Calculated properties

According to the study of a defect in DD-RSH-CAM (with r2SCAN+rVV10's lattice and size correction), Se vacancy in β-InSe (space group P63/mmc) has an acceptor charge transition level (CTL) of the defect above EV in DD-RSH-CAM of 1.47 eV and a DD-RSH-CAM depth of the Se vacancy's deepest charge transition level from the nearer of the VBM and CBM of 0.08 eV.